Simulation summary

Imma MgB7(010) on Pnma Na2S5(110) by r2SCAN+rVV10 with HSE06 band edges -> valence offset (film less substrate) 0.74 eV, conduction offset (film less substrate) 0.12 eV
amorphous HfSiO₄ covered by crystalline NbZn, interfacial oxygen 2 nm⁻² by r²SCAN (remark: a learned potential made the glass; this method failed its lab check) -> effective work function 4.214 eV
orthorhombic Cs₂S₃(010)/SiO₂(001) [P4₁2₁2] interface by r2SCAN+rVV10 with HSE06 band edges -> valence offset (film less substrate) 3.59 eV, conduction offset (film less substrate) -1.55 eV
paraelectric BaAl₂O₄(0001)/InSe(0001) [P-6m2] interface by r2SCAN+rVV10 with HSE06 band edges -> valence offset (film less substrate) -1.18 eV, conduction offset (film less substrate) 3.36 eV
C_Si at the rough SiO₂/Si(001) interface, 1.69 × 10¹⁴ atoms per square centimeter by HSE06 (remark: a lone dopant may differ; an idealized interface; this method failed its lab check) -> segregation energy (from the interior of Si) -0.80 eV, potential step from the dopant (rise of SiO2's bands against Si's) -0.05 eV
ZnSe₁₋ₓTeₓ (x = 0.4375)/In₀.₅₆₂₅Al₀.₄₃₇₅As₀.₅₆₂₅P₀.₄₃₇₅ heterojunction grown on In₀.₃₇₅Ga₀.₆₂₅As(110) by HSE06 + SOC (remark: this method failed a lab check: barrier for electrons) -> electron barrier from the first layer into the second -0.164 eV
Si₁₋ₓGeₓ (x = 0.8125)/Ge heterojunction grown on Ge(001) by HSE06 + SOC -> electron barrier from the first layer into the second 0.009 eV, hole barrier from the first layer into the second -0.117 eV, calculated first layer's gap 0.824 eV, calculated second layer's gap 0.716 eV
SrZrₓTi₁₋ₓO₃ (x = 0.75)/KTaO₃ heterojunction grown on BaTiO₃(001) by a dielectric-dependent hybrid + SOC -> hole barrier from the first layer into the second -0.045 eV, calculated first layer's gap 4.860 eV, calculated second layer's gap 3.768 eV